Computed values

NiCmO3 (Pnma, no. 62); r2SCAN+U; 2p orbital population per O atom (occupied states): 4.9; oxygen 2p band centre (filled states only, Fermi level at zero): -3.11 eV
Rb2YTe3O12 (R-3m, no. 166); r²SCAN; 5p orbital population per Te atom (occupied states): 1.2; tellurium 5p band centre (filled states only, Fermi level at zero): -5.53 eV; 2p orbital population per O atom (occupied states): 5.0; oxygen 2p band centre (filled states only, Fermi level at zero): -2.17 eV
C26H24MnN6O2S2 (P-1, no. 2); r2SCAN+rVV10; 2p orbital population per C atom (occupied states): 2.7; occupied C 2p band centre relative to the VBM: -5.99 eV; 2p orbital population per O atom (occupied states): 4.6; occupied O 2p band centre relative to the VBM: -4.56 eV; 3p orbital population per S atom (occupied states): 4.3; occupied S 3p band centre relative to the VBM: -3.25 eV
C17H11Br2NO2 (P-1, no. 2); r2SCAN+rVV10; 2p orbital population per N atom (occupied states): 3.1; occupied N 2p band centre relative to the VBM: -5.67 eV; 4p orbital population per Br atom (occupied states): 5.0; occupied Br 4p band centre relative to the VBM: -2.67 eV
AgSb2O6 (C2/m, no. 12); r²SCAN; 2p orbital population per O atom (occupied states): 5.0; occupied O 2p band centre relative to the VBM: -3.06 eV
Nb2VTe4Se2 (P3m1, no. 156); r2SCAN+rVV10; 4d orbital population per Nb atom (occupied states): 4.3; niobium 4d band centre (filled states only, Fermi level at zero): -2.26 eV; 3d orbital population per V atom (occupied states): 3.7; vanadium 3d band centre (filled states only, Fermi level at zero): -1.92 eV; 5s orbital population per Te atom (occupied states): 1.8; tellurium 5s band centre (filled states only, Fermi level at zero): -11.07 eV
BaAgCoF6 (P1, no. 1); r2SCAN+U; 4d orbital population per Ag atom (occupied states): 10; occupied Ag 4d band centre relative to the VBM: -0.36 eV; 5p orbital population per Ba atom (occupied states): 6.0; occupied Ba 5p band centre relative to the VBM: -9.79 eV; 3d orbital population per Co atom (occupied states): 6.6; occupied Co 3d band centre relative to the VBM: -5.11 eV
ordered In0.5Ga0.5F2 (C2/m, no. 12); r²SCAN; 4p orbital population per Ga atom (occupied states): 0.6; occupied Ga 4p band centre relative to the VBM: -5.95 eV; 2p orbital population per F atom (occupied states): 5.6; occupied F 2p band centre relative to the VBM: -4.53 eV
PuZrAs2 (R-3m, no. 166); r²SCAN; 6d orbital population per Pu atom (occupied states): 2.4; 5f orbital population per Pu atom (occupied states): 5.4; plutonium 5f band centre (filled states only, Fermi level at zero): -1.09 eV; 4d orbital population per Zr atom (occupied states): 2.9; zirconium 4d band centre (filled states only, Fermi level at zero): -3.08 eV; 4s orbital population per As atom (occupied states): 1.4
CsCdNpTe3 (Cmcm); r2SCAN+rVV10; 5p orbital population per Cs atom (occupied states): 6.0; occupied Cs 5p band centre relative to the VBM: -9.12 eV; 4d orbital population per Cd atom (occupied states): 10; occupied Cd 4d band centre relative to the VBM: -9.19 eV; 6d orbital population per Np atom (occupied states): 2.0; 5f orbital population per Np atom (occupied states): 4.2
Zr2CoSi (Pmc21, no. 26); r²SCAN; 4d orbital population per Zr atom (occupied states): 3.1; zirconium 4d band centre (filled states only, Fermi level at zero): -2.10 eV; 3d orbital population per Co atom (occupied states): 7.8; cobalt 3d band centre (filled states only, Fermi level at zero): -2.32 eV; 3p orbital population per Si atom (occupied states): 3.2; silicon 3p band centre (filled states only, Fermi level at zero): -3.02 eV
AgGa9Al2 (C2/m, no. 12); r²SCAN; 3p orbital population per Al atom (occupied states): 1.9; aluminum 3p band centre (filled states only, Fermi level at zero): -4.14 eV
FeRh5Ga2 (I4/mmm, no. 139); r²SCAN; 3d orbital population per Fe atom (occupied states): 6.4; iron 3d band centre (filled states only, Fermi level at zero): -3.73 eV; 4d orbital population per Rh atom (occupied states): 8.3; rhodium 4d band centre (filled states only, Fermi level at zero): -2.76 eV; 4s orbital population per Ga atom (occupied states): 1.0; gallium 4s band centre (filled states only, Fermi level at zero): -7.73 eV
Rh2InTe (P21/c, no. 14); r²SCAN; 4d orbital population per Rh atom (occupied states): 8.4; rhodium 4d band centre (filled states only, Fermi level at zero): -2.46 eV; 5s orbital population per In atom (occupied states): 1.2; indium 5s band centre (filled states only, Fermi level at zero): -5.69 eV; 5p orbital population per In atom (occupied states): 1.9; indium 5p band centre (filled states only, Fermi level at zero): -3.15 eV
Ca4Te2SeS (P2/m); r2SCAN+rVV10; 5s orbital population per Te atom (occupied states): 1.8; occupied Te 5s band centre relative to the VBM: -10.12 eV; 5p orbital population per Te atom (occupied states): 5.4; occupied Te 5p band centre relative to the VBM: -1.65 eV; 4p orbital population per Se atom (occupied states): 5.4; occupied Se 4p band centre relative to the VBM: -2.35 eV
In3Sn3Bi (P-1, no. 2); r²SCAN; 5s orbital population per In atom (occupied states): 1.3; indium 5s band centre (filled states only, Fermi level at zero): -4.92 eV; 5p orbital population per In atom (occupied states): 1.8; indium 5p band centre (filled states only, Fermi level at zero): -3.42 eV; 5s orbital population per Sn atom (occupied states): 1.6; tin 5s band centre (filled states only, Fermi level at zero): -6.72 eV